Formula & Space group & System & Functional & Remark & Result \\
\hline
Ca₂Mg₂AsTe₂Cl & No. 44 & - & LDA & - & volume per atom 26 Å3/atom \\
CsCl-type RhAl & - & - & PBEsol & without LO-TO splitting & highest optical phonon frequency at Γ 290 cm⁻¹ \\
HfSnO₄ & No. 15 & under biaxial strain of -0.75% in the (100) plane & r²SCAN+SOC & - & volume per atom 11 Å3/atom \\
Fe₂Se₃ & No. 167 & - & PBEsol & without LO-TO splitting & highest optical phonon frequency at Γ 294 cm⁻¹ \\
In₃Ga₃AlP₇ & No. 160 & - & LDA & doubtful: it includes the strain energy of another functional's geometry & formation energy from the elements -0.3 eV atom⁻¹ \\
LaAuO2 & R-3m & +1.5% biaxial strain in the (0001) plane & PBEsol & - & wavenumber of the lowest-lying optical phonon at the Brillouin zone centre (negative if imaginary) 81.04 cm⁻¹ \\
In₅N₂P₃ & No. 160 & - & PBEsol & - & Hill shear modulus 32.27 GPa; VRH-averaged elastic modulus E 85.37 GPa; elastic stiffness c11 124.2 GPa; elastic stiffness c12 55.48 GPa; elastic stiffness c13 52.03 GPa; elastic stiffness c33 158.2 GPa \\
CdMgSSe & No. 160 & under biaxial strain of +0.75% in the (0001) plane & PET-OMat-S+D3(BJ) (machine-learned potential) & - & energy difference ΔE with respect to the unstrained lattice 0.785 meV per atom; mean in-plane stress σ∥ (positive = tensile) 0.656 GPa \\